First-principles data

At the PBE+U level, SrCo<sub>4</sub>InO<sub>7</sub> (space group Cmc2<sub>1</sub>) shows a formation energy per atom of -1.7 eV atom⁻¹.
At the SevenNet-0 (machine-learned potential) level, Co<sub>2</sub>Pd<sub>3</sub>Ni<sub>3</sub>Ge<sub>8</sub> (space group Pm) (+1.6% biaxial strain in the (100) plane) shows a strain energy E<sub>s</sub> of 1.966 meV per atom and an avg. in-plane stress (+ = tension) of 1.369 GPa.
At the HSE06@PBE level, an atomically thin sheet of GeSe (+6% biaxial strain in its plane) shows an IP of 5.6 eV.
At the DFT (PBE) level, Si2Bi3PO14 (space group P1) (remark: doubtful: it includes the strain energy of another functional's geometry) shows a formation energy per atom of -1.4 eV atom⁻¹.
At the Tersoff (force field) level, 8H-SiC (space group P6<sub>3</sub>mc) (+3% biaxial strain in the (0001) plane, other dimensions held) shows a strain energy E<sub>s</sub> of 33.00 meV per atom and an avg. in-plane stress (+ = tension) of 15.95 GPa.
At the DFT-LDA level, AlB<sub>3</sub>N<sub>4</sub> (space group Amm2) (at 1 GPa) shows a conduction-band effective mass of 0.79 m_e.
At the DFT (PBE) level, Rb3K3Au2O2 (space group P-4m2) shows a lowest zone-center optical phonon frequency (negative if imaginary) of 25.66 cm-1.
At the DFT (PBEsol) level, MnCoSb<sub>4</sub> (space group P2/m) (+1% uniaxial strain along [100]) shows a lattice parameter along the a axis of 5.739 angstrom, a unit-cell edge length b of 3.278 angstrom, a cell parameter along the c axis of 6.455 angstrom, a density ρ of 8.219 g/cm3, an average nearest-neighbour interatomic distance of 2.538 angstrom and a minimum first-shell distance around Mn of 2.587 angstrom.
At the r2SCAN meta-GGA level, PbSiGe<sub>2</sub> (space group Ima2) (C2 order) shows a DOS within ~0.4 eV of E<sub>F</sub> of 0.111 states/eV per atom.
According to TPSS, antifluorite K<sub>2</sub>O (space group Fm-3m) (-0.8% uniaxial strain along [111]) has a theoretical smallest valence-to-conduction band gap at the same k-point of 2.772 eV.
According to DFT (PBE), WMoS2Se2 (space group Pm) has a hole effective mass (harmonic mean over directions) of 0.750 m_e.
At the SCAN level, MnFeNi<sub>6</sub> (space group P4/mmm) (remark: doubtful: it includes the strain energy of another functional's geometry) shows a formation energy per atom of -0.2 eV atom⁻¹.
At the DFT (PBEsol) level, Zr2HfGeSi2N8 (space group Cm) shows a hole effective mass (harmonic mean over directions) of 0.968 m_e.
When BaTiO3 (P4mm) is measured, the smallest direct gap is 3.13 eV (tetragonal, single crystal, 298 K, from k^2 extrapolation, optical absorption edge). At the GLLB-SC level, tetragonal perovskite BaTiO<sub>3</sub> shows a theoretical smallest valence-to-conduction band gap at the same k-point of 4.128 eV.
According to PET-OMAD-S+D3(BJ) (machine-learned potential), MoSSe (space group P-3m1) has a formation energy per atom of -0.9 eV atom⁻¹.
According to HSE06 hybrid DFT, In<sub>3</sub>Ga<sub>3</sub>NAs<sub>5</sub> (space group Pm) (-1.6% uniaxial strain along [001]) (remark: doubtful: the step to a band edge, which was taken from another method's bands, may not hold here) has a theoretical VBM–CBM gap of 0.0 eV.